Computed values

At the mBJ level, a substitutional iron impurity at the silicon site in zinc metasilicate ilmenite (1 in 8) shows a total magnetization of the cell of 2 μB and a largest atomic spin magnetic moment of 1.704 μB.